DFT results

Crystal	Space group	Case	Theory	Remark	Result
hexagonal Ag5La	P6/mmm	Pt replacing Ag (6-fold site), on 1 of 30 sublattice sites	DFT (r2SCAN)	-	density of states within about 0.4 eV of the Fermi level 0.568 states/eV per atom
Ga12Al6O2N13As3	P31m	middle pair	DFT-LDA	-	density of states within about 0.4 eV of the Fermi level 0.116 states/eV per atom
monoclinic Bi2In6SbSe3	C2/m	-	DFT (r2SCAN)	-	density of states within about 0.4 eV of the Fermi level 0.325 states/eV per atom; highest zone-centre vibration of the computed cell 157.2 cm⁻¹
tetragonal Pd2BaP	I41/amd	-	DFT (r2SCAN)	-	density of states within about 0.4 eV of the Fermi level 0.362 states/eV per atom
hexagonal AlMoTi2C2	P63mc	Ga replacing Al, on 1 of 8 sublattice sites	DFT (PBEsol)	-	density of states within about 0.4 eV of the Fermi level 0.347 states/eV per atom
La4SnSbSe2	P2/m	neutral Sn vacancy, 32-atom cell	hybrid DFT (HSE06)	-	density of states within about 0.4 eV of the Fermi level 0.352 states/eV per atom
Mn	P63/mmc	neutral Mn vacancy (site 2 of 2), 36-atom cell	DFT (PBEsol)	-	density of states within about 0.4 eV of the Fermi level 1.379 states/eV per atom
tetragonal CuRbFCl2	I4/mcm	S replacing F, on 1 of 6 sublattice sites	DFT (r2SCAN)	-	density of states within about 0.4 eV of the Fermi level 0.310 states/eV per atom
orthorhombic Ge6Si5C	Pmm2	-	MS-PBEl	-	density of states within about 0.4 eV of the Fermi level 0.060 states/eV per atom
monoclinic AlAg2Te3	Cc	-	HISS	-	density of states within about 0.4 eV of the Fermi level 0.431 states/eV per atom
tetragonal SnGe9	I-4m2	neutral Ge vacancy (site 5 of 5), supercell of 30 atoms	DFT (PBEsol)	-	density of states within about 0.4 eV of the Fermi level 0.215 states/eV per atom
hexagonal AlNb4C3	P63/mmc	Si replacing C (site 1 of 2), Si doping level: 16.7%	MS-PBEl	-	density of states within about 0.4 eV of the Fermi level 0.463 states/eV per atom
tetragonal TaHfN	P4/nmm	-	DFT (r2SCAN)	-	density of states within about 0.4 eV of the Fermi level 0.416 states/eV per atom
Mg3Zr	P4/mmm	-	DFT (r2SCAN)	-	density of states within about 0.4 eV of the Fermi level 0.560 states/eV per atom
hexagonal Ti5Ge3N	P63/mcm	neutral O interstitial, supercell of 36 atoms	DFT (PBEsol)	-	density of states within about 0.4 eV of the Fermi level 0.525 states/eV per atom
MgYCu	P-62m	Lu substituting for Y, 5.56% Lu	OFR2	-	density of states within about 0.4 eV of the Fermi level 0.838 states/eV per atom
monoclinic Pt8Ba2As	Cm	La replacing Ba, on 1 of 6 sublattice sites	DFT (PBEsol)	-	density of states within about 0.4 eV of the Fermi level 0.505 states/eV per atom
ScPd6Sn2	P-62m	neutral O interstitial, 27-atom cell	DFT-LDA	-	density of states within about 0.4 eV of the Fermi level 0.352 states/eV per atom
tetragonal Zn4PdCa2Si3	P-4m2	Ag replacing Zn (site 1 of 3), on 1 of 12 sublattice sites	DFT (r2SCAN)	-	density of states within about 0.4 eV of the Fermi level 0.314 states/eV per atom
hexagonal Mo5Ta2C3N4	P-6m2	B replacing C (next to 3 Mo and 3 Ta), B doping level: 16.7%	DFT (r2SCAN)	-	density of states within about 0.4 eV of the Fermi level 0.441 states/eV per atom
orthorhombic AlZn2PdPt2Ti3	Amm2	-	DFT-LDA	-	density of states within about 0.4 eV of the Fermi level 0.675 states/eV per atom
cubic IrMo3	Pm-3n	Ta replacing Mo, Ta doping level: 16.7%	r2SCAN+SOC	-	density of states within about 0.4 eV of the Fermi level 0.985 states/eV per atom
orthorhombic AlPt6Mg5	Immm	Ni replacing Pt (13-fold site), on 1 of 12 sublattice sites	hybrid DFT (HSE06)	-	density of states within about 0.4 eV of the Fermi level 0.193 states/eV per atom
MnCrSe4	-	neutral antisite Mn on the Cr sublattice in a sheet, supercell of 36 atoms	r2SCAN+rVV10	-	density of states within about 0.4 eV of the Fermi level 0.298 states/eV per atom; spin polarisation near the Fermi level 56.68 %; net spin moment of the cell 32.72 μB; largest spin moment on one atom 3.315 μB
cubic NiMn2Cr	Fm-3m	Au replacing Ni, on 1 of 8 sublattice sites	DFT (PBEsol)	doubtful	density of states within about 0.4 eV of the Fermi level 1.125 states/eV per atom; spin polarisation near the Fermi level -36.08 %; net spin moment of the cell 32.71 μB; largest spin moment on one atom 2.482 μB
Hf3Ti2In3	P63/mcm	neutral Hf-on-Ti antisite, 32-atom cell	MS-PBEl	-	density of states within about 0.4 eV of the Fermi level 0.988 states/eV per atom
tetragonal Ir4TiLa2Ge3	P-4m2	-	DFT (PBEsol)	-	density of states within about 0.4 eV of the Fermi level 0.659 states/eV per atom
MgHfZn11	P-1	Ga substituting for Zn (next to 10 Zn), 1 in 22	OFR2	-	density of states within about 0.4 eV of the Fermi level 0.236 states/eV per atom
full-Heusler SnNi2Nb	-	neutral Nb vacancy, supercell of 32 atoms	DFT (PBEsol)	doubtful	density of states within about 0.4 eV of the Fermi level 0.605 states/eV per atom
ThCr2Si2-type Rh2BaAs2	-	Ru replacing Rh, Ru doping level: 10%	DFT (PBEsol)	-	density of states within about 0.4 eV of the Fermi level 0.595 states/eV per atom
TaWAs2	Amm2	-	MS-B86bl	-	density of states within about 0.4 eV of the Fermi level 0.557 states/eV per atom
orthorhombic HfTiCN	Pmm2	Bi replacing Ti (next to 2 C and 4 N), on 1 of 8 sublattice sites	HSEsol	-	density of states within about 0.4 eV of the Fermi level 0.173 states/eV per atom